Within r2SCAN, dissolved Ta in RuSi [Pm-3m] (rich limits set by the pure elements or spontaneous vacancies, ignoring other compounds) (remark: not checked against measurements; this route is in doubt) is found to have an equilibrium activation energy of diffusion as an interstitial, from its most stable site (Ru-rich) of 9.30 eV and an equilibrium activation energy of diffusion as an interstitial, from its most stable site (Si-rich) of 9.10 eV.
Rh solute in TaN [P-62m, #189] (chemical potentials bounded by the elemental phases or spontaneous vacancy formation, competing compounds not considered) was studied in RPBE on r2SCAN geometries (remark: not checked against measurements; may not be converged with the cell's size; this route is in doubt), where its equilibrium activation energy of diffusion as an interstitial, from its most stable site (Ta-rich) equals 6.18 eV and its equilibrium activation energy of diffusion as an interstitial, from its most stable site (N-rich) equals 8.14 eV.
Dissolved Li in Ta [Im-3m] was studied in RPBE on r2SCAN geometries (remark: the same calculation in r2SCAN missed its lab check; this route is in doubt), where its equilibrium activation energy of diffusion as an interstitial, from its most stable site equals 2.45 eV.
Within RPBE on r2SCAN geometries, Ir solute in Ti5Si3 [P6_3/mcm, #193] (chemical potentials bounded by the elemental phases or spontaneous vacancy formation, competing compounds not considered) (remark: not checked against measurements; this route is in doubt) is found to have an equilibrium activation energy of diffusion as an interstitial, from its most stable site (Ti-rich) of 2.18 eV and an equilibrium activation energy of diffusion as an interstitial, from its most stable site (Si-rich) of 2.11 eV.
Within PBEsol on r2SCAN geometries, V solute in TiC [Fm-3m, #225] (chemical potentials bounded by the elemental phases or spontaneous vacancy formation, competing compounds not considered) (remark: not checked against measurements) is found to have an equilibrium activation energy of diffusion as an interstitial, from its most stable site (Ti-rich) of 8.27 eV and an equilibrium activation energy of diffusion as an interstitial, from its most stable site (C-rich) of 8.93 eV.
Sb solute in V2N [P-31m, #162] (chemical potentials bounded by the elemental phases or spontaneous vacancy formation, competing compounds not considered) was studied in RPBE on r2SCAN geometries (remark: not checked against measurements), where its equilibrium activation energy of diffusion as an interstitial, from its most stable site (V-rich) equals 4.65 eV and its equilibrium activation energy of diffusion as an interstitial, from its most stable site (N-rich) equals 5.92 eV.
Dissolved Fe in HfN [Fm-3m] (rich limits set by the pure elements or spontaneous vacancies, ignoring other compounds) was studied in PBEsol on r2SCAN geometries (remark: not checked against measurements), where its equilibrium activation energy of diffusion as an interstitial, from its most stable site (Hf-rich) equals 4.46 eV and its equilibrium activation energy of diffusion as an interstitial, from its most stable site (N-rich) equals 6.04 eV.
Cr solute in NbN [P-6m2, #187] (chemical potentials bounded by the elemental phases or spontaneous vacancy formation, competing compounds not considered) was studied in RPBE on r2SCAN geometries (remark: not checked against measurements), where its equilibrium activation energy of diffusion as an interstitial, from its most stable site (Nb-rich) equals 8.26 eV and its equilibrium activation energy of diffusion as an interstitial, from its most stable site (N-rich) equals 10.17 eV.
Sb solute in ZrN [Fm-3m, #225] (chemical potentials bounded by the elemental phases or spontaneous vacancy formation, competing compounds not considered) was studied in PBEsol on r2SCAN geometries (remark: not checked against measurements), where its equilibrium activation energy of diffusion as an interstitial, from its most stable site (Zr-rich) equals 9.13 eV and its equilibrium activation energy of diffusion as an interstitial, from its most stable site (N-rich) equals 11.71 eV.
Au solute in Nb2N [P-31m, #162] (chemical potentials bounded by the elemental phases or spontaneous vacancy formation, competing compounds not considered) was studied in PBEsol on r2SCAN geometries (remark: not checked against measurements; a lower, disordered structure isn't counted; this route is in doubt), where its equilibrium activation energy of diffusion as an interstitial, from its most stable site (Nb-rich) equals 4.41 eV and its equilibrium activation energy of diffusion as an interstitial, from its most stable site (N-rich) equals 6.02 eV.
Within RPBE on r2SCAN geometries, dissolved Pt in TiSi [Pnma] (rich limits set by the pure elements or spontaneous vacancies, ignoring other compounds) (remark: not checked against measurements) is found to have an equilibrium activation energy of diffusion as an interstitial, from its most stable site (Ti-rich) of 5.52 eV and an equilibrium activation energy of diffusion as an interstitial, from its most stable site (Si-rich) of 4.08 eV.
Within PBEsol on r2SCAN geometries, Nb solute in MoN [Pnma, #62] (chemical potentials bounded by the elemental phases or spontaneous vacancy formation, competing compounds not considered) (remark: not checked against measurements; the perfect host can distort, which makes this less sure; this route is in doubt) is found to have an equilibrium activation energy of diffusion as an interstitial, from its most stable site (Mo-rich) of 10.96 eV and an equilibrium activation energy of diffusion as an interstitial, from its most stable site (N-rich) of 12.03 eV.
Within optB86b-vdW on r2SCAN geometries, Ta solute in WC [P-6m2, #187] (chemical potentials bounded by the elemental phases or spontaneous vacancy formation, competing compounds not considered) (remark: not checked against measurements; this route is in doubt) is found to have an equilibrium activation energy of diffusion as an interstitial, from its most stable site (W-rich) of 14.96 eV and an equilibrium activation energy of diffusion as an interstitial, from its most stable site (C-rich) of 15.45 eV.
Li solute in Hf [P6_3/mmc, #194] was studied in optB86b-vdW on r2SCAN geometries (remark: the same calculation in r2SCAN missed its lab check), where its equilibrium activation energy of diffusion as an interstitial, from its most stable site equals 2.29 eV.
Within PBEsol on r2SCAN geometries, Mo solute in VN [P-6m2, #187] (chemical potentials bounded by the elemental phases or spontaneous vacancy formation, competing compounds not considered) (remark: not checked against measurements; this route is in doubt) is found to have an equilibrium activation energy of diffusion as an interstitial, from its most stable site (V-rich) of 12.04 eV and an equilibrium activation energy of diffusion as an interstitial, from its most stable site (N-rich) of 14.80 eV.
Within optB86b-vdW on r2SCAN geometries, Nb solute in NiSi2 [Fm-3m, #225] (chemical potentials bounded by the elemental phases or spontaneous vacancy formation, competing compounds not considered) (remark: not checked against measurements; this route is in doubt) is found to have an equilibrium activation energy of diffusion as an interstitial, from its most stable site (Ni-rich) of 5.00 eV and an equilibrium activation energy of diffusion as an interstitial, from its most stable site (Si-rich) of 5.00 eV.
Zn solute in Mo3Si [Pm-3n, #223] (chemical potentials bounded by the elemental phases or spontaneous vacancy formation, competing compounds not considered) was studied in r2SCAN (remark: not checked against measurements), where its equilibrium activation energy of diffusion as an interstitial, from its most stable site (Mo-rich) equals 7.36 eV and its equilibrium activation energy of diffusion as an interstitial, from its most stable site (Si-rich) equals 6.03 eV.
Be solute in Ni3Si [Pm-3m, #221] (chemical potentials bounded by the elemental phases or spontaneous vacancy formation, competing compounds not considered) was studied in r2SCAN (remark: not checked against measurements), where its equilibrium activation energy of diffusion as an interstitial, from its most stable site (Ni-rich) equals 3.71 eV and its equilibrium activation energy of diffusion as an interstitial, from its most stable site (Si-rich) equals 3.97 eV.
Within PBEsol on r2SCAN geometries, Zn solute in Ti [P6_3/mmc, #194] (remark: the same calculation in r2SCAN missed its lab check) is found to have an equilibrium activation energy of diffusion as an interstitial, from its most stable site of 2.69 eV.
Within optB86b-vdW on r2SCAN geometries, dissolved Bi in WN [Pm-3m] (rich limits set by the pure elements or spontaneous vacancies, ignoring other compounds) (remark: not checked against measurements; this route is in doubt) is found to have an equilibrium activation energy of diffusion as an interstitial, from its most stable site (W-rich) of 4.61 eV and an equilibrium activation energy of diffusion as an interstitial, from its most stable site (N-rich) of 5.70 eV.
Zn solute in HfC [Fm-3m, #225] (chemical potentials bounded by the elemental phases or spontaneous vacancy formation, competing compounds not considered) was studied in PBEsol on r2SCAN geometries (remark: not checked against measurements), where its equilibrium activation energy of diffusion as an interstitial, from its most stable site (Hf-rich) equals 5.74 eV and its equilibrium activation energy of diffusion as an interstitial, from its most stable site (C-rich) equals 4.53 eV.
Al solute in Pd2Si [P-62m, #189] (chemical potentials bounded by the elemental phases or spontaneous vacancy formation, competing compounds not considered) was studied in PBEsol on r2SCAN geometries (remark: not checked against measurements; this route is in doubt), where its equilibrium activation energy of diffusion as an interstitial, from its most stable site (Pd-rich) equals 5.40 eV and its equilibrium activation energy of diffusion as an interstitial, from its most stable site (Si-rich) equals 3.60 eV.
Os solute in ZrC [Fm-3m, #225] (chemical potentials bounded by the elemental phases or spontaneous vacancy formation, competing compounds not considered) was studied in RPBE on r2SCAN geometries (remark: not checked against measurements), where its equilibrium activation energy of diffusion as an interstitial, from its most stable site (Zr-rich) equals 5.69 eV and its equilibrium activation energy of diffusion as an interstitial, from its most stable site (C-rich) equals 6.57 eV.
Dissolved Nb in W2C [P-31m] (rich limits set by the pure elements or spontaneous vacancies, ignoring other compounds) was studied in r2SCAN (remark: not checked against measurements), where its equilibrium activation energy of diffusion as an interstitial, from its most stable site (W-rich) equals 8.11 eV and its equilibrium activation energy of diffusion as an interstitial, from its most stable site (C-rich) equals 8.15 eV.
Within r2SCAN, Be solute in W [Pm-3n, #223] (remark: this method missed its lab check) is found to have an equilibrium activation energy of diffusion as an interstitial, from its most stable site of 2.97 eV.
Pd solute in TaSi2 [P6_222, #180] (chemical potentials bounded by the elemental phases or spontaneous vacancy formation, competing compounds not considered) was studied in optB86b-vdW on r2SCAN geometries (remark: not checked against measurements), where its equilibrium activation energy of diffusion as an interstitial, from its most stable site (Ta-rich) equals 4.41 eV and its equilibrium activation energy of diffusion as an interstitial, from its most stable site (Si-rich) equals 3.84 eV.
Within RPBE on r2SCAN geometries, V solute in IrSi [Pnma, #62] (chemical potentials bounded by the elemental phases or spontaneous vacancy formation, competing compounds not considered) (remark: not checked against measurements) is found to have an equilibrium activation energy of diffusion as an interstitial, from its most stable site (Ir-rich) of 3.13 eV and an equilibrium activation energy of diffusion as an interstitial, from its most stable site (Si-rich) of 3.70 eV.
Re solute in MoC [P-6m2, #187] (chemical potentials bounded by the elemental phases or spontaneous vacancy formation, competing compounds not considered) was studied in optB86b-vdW on r2SCAN geometries (remark: not checked against measurements), where its equilibrium activation energy of diffusion as an interstitial, from its most stable site (Mo-rich) equals 11.52 eV and its equilibrium activation energy of diffusion as an interstitial, from its most stable site (C-rich) equals 11.97 eV.
Within optB86b-vdW on r2SCAN geometries, Ga solute in CoSi2 [Fm-3m, #225] (chemical potentials bounded by the elemental phases or spontaneous vacancy formation, competing compounds not considered) (remark: not checked against measurements; a lower, disordered structure isn't counted; this route is in doubt) is found to have an equilibrium activation energy of diffusion as an interstitial, from its most stable site (Co-rich) of 4.50 eV and an equilibrium activation energy of diffusion as an interstitial, from its most stable site (Si-rich) of 3.83 eV.
Cr solute in TiN [Fm-3m, #225] (chemical potentials bounded by the elemental phases or spontaneous vacancy formation, competing compounds not considered) was studied in r2SCAN (remark: not checked against measurements), where its equilibrium activation energy of diffusion as an interstitial, from its most stable site (Ti-rich) equals 6.99 eV and its equilibrium activation energy of diffusion as an interstitial, from its most stable site (N-rich) equals 9.20 eV.
Dissolved W in MoP [P-6m2] (rich limits set by the pure elements or spontaneous vacancies, ignoring other compounds) was studied in RPBE on r2SCAN geometries (remark: not checked against measurements; this route is in doubt), where its equilibrium activation energy of diffusion as an interstitial, from its most stable site (Mo-rich) equals 7.77 eV and its equilibrium activation energy of diffusion as an interstitial, from its most stable site (P-rich) equals 9.03 eV.